formula	space group	functional	result
tetragonal Pd2Ge	P4/nmm, no. 129	r2SCAN	incompressibility 161 GPa
cubic BeLi2Si	F-43m, no. 216	PET-OMAD-S (machine-learned potential)	Hill shear modulus 51.87 GPa; E_Hill 122.8 GPa; c11 115.7 GPa; c12 39.12 GPa; c44 63.59 GPa; Poisson's ratio νH in the Hill approximation 0.183